Compound	Space group	Case	Method	Result	measured
ZnIn2SnN4	Pmn2_1	start: HSE06	GW (G0W0 from HSE06)	calculated E_gap 1.32 eV	-
Zn6Sn5Sb12	I-43m	-	hybrid DFT (HSE06)	calculated minimum vertical gap between the valence and conduction bands 0.47 eV	-
Sr4CrV3O12	Cmmm	-	r2SCAN+U	bulk modulus K 184 GPa	-
CuZnSe2	R3m	-	DFT (r2SCAN)	width of the transparency window above the lowest plasmon 0.46 eV; photon-energy span of the hyperbolic band 0.00 eV; C*ab 26; lightness L* 34; red–green coordinate a* 23; b* (yellowness/blueness) -12	-
B2 TiFe	-	-	DFT (r2SCAN)	lowest principal value of ρe-ph at 300 K from the r2SCAN functional 6.61 micro-ohm cm; resistivity ratio of the least conductive to the most conductive direction at the r2SCAN level 1.00; phonon-limited resistivity at 77 K from the Ziman formula (r2SCAN) 0.54 micro-ohm cm; temperature coefficient of resistivity (TCR) due to electron-phonon scattering at 300 K 0.408 % per K; Drude mean free time of electrons at 300 K from the r2SCAN functional 53.7 fs; ħω_p (r²SCAN) 3.71 eV	-
delta1-molybdenum mononitride	-	-	DFT (r2SCAN)	theoretical density 9.06 g/cm3; crystal binding energy relative to isolated atoms 5.62 eV atom⁻¹; total DOS at the Fermi energy 0.53 per eV per atom	MoN (hexagonal): density = 9.18 g/cm³ (theoretical (full) density)
ordered W0.5Mo0.5Te2	Cm	-	hybrid DFT (HSE06)	calculated E_gap 1.42 eV	-
iron disilicide (FeSi2)	Cmce	(2 1 1) facet, without spin polarization	DFT (r2SCAN)	specific surface energy 2.19 J/m^2	-
arsenic pentoxide (As2O5)	C2/c	-	hybrid DFT (HSE06)	total magnetic moment per atom 0.00 μB per atom	-
Rh2Ge	Fm-3m	-	DFT-PBEsol	total magnetic moment per atom 0.00 μB per atom	-
LiZrPdIn	F-43m	-	DFT (r2SCAN)	V/N 17.2 A^3/atom	-
ZrPd2Be3(10-11) surface	P6/mmm	-	r2SCAN+rVV10	specific surface energy 2.26 J/m^2	-
Sc2RuAl(3 3 1) surface	Fm-3m	-	DFT (r2SCAN)	specific surface energy 1.63 J/m^2	-
Ca2LaTaO6(1 -1 0) surface	P-1	-	DFT (r2SCAN)	specific surface energy 1.21 J/m^2	-
In3Se4	P1	-	r2SCAN+rVV10	shear modulus G 15 GPa; modulus of elasticity 38 GPa	-
potassium orthovanadate (K3VO4)	P2_13	-	hybrid DFT (HSE06)	calculated minimum vertical gap between the valence and conduction bands 5.75 eV	-
gallium monoxide (GaO)	I4/mmm	-	DD-r2SCANH with spin-orbit coupling	calculated E_gap 3.76 eV	-
Ca6FeN5	Pbcm	(101) surface	DFT (r2SCAN)	IP 1.80 eV	-
La4As3(1 1 2) surface	I4/mmm	-	r2SCAN+rVV10	specific surface energy 0.88 J/m^2	-
Cs2PbGe	P-42c	-	DFT (r2SCAN)	theoretical density 4.92 g/cm3; formation energy ΔEcp relative to the most competing phases 10 meV per atom; crystal binding energy relative to isolated atoms 2.37 eV atom⁻¹	-
marcasite-type osmium diphosphide	-	-	DFT (r2SCAN)	shear modulus G 172 GPa; modulus of elasticity 410 GPa	-
AlHSe	P4_2/mmc	-	DFT (r2SCAN)	theoretical density 3.91 g/cm3; formation energy ΔEcp relative to the most competing phases 13 meV per atom; crystal binding energy relative to isolated atoms 3.40 eV atom⁻¹	-
ordered AgGeSbSe2.5S0.5(1 3 -2) surface	Pc	-	DFT (r2SCAN)	specific surface energy 0.29 J/m^2	-
BeSiO3	Ibam	temperature: 300	DFT (r2SCAN)	max. principal κL (300 K, BTE, r2SCAN) 38.37 W/(m·K); direction-averaged phonon thermal conductivity of the isotopically pure crystal at 300 K from the Boltzmann transport equation with r2SCAN 31.61 W/(m·K); four-phonon (4ph) share of scattering among the phonons responsible for heat transport at 300 K from the Peierls–Boltzmann equation in r2SCAN 8.5 %; mean free path above which phonons carry half of the heat at 300 K (Boltzmann transport, r²SCAN) 95.1 nm; κ_lat along the a axis at 300 K from the phonon Boltzmann equation in r2SCAN 38.37 W/(m·K); lattice thermal conductivity along the b axis at 300 K (BTE, r2SCAN) 25.85 W/(m·K)	-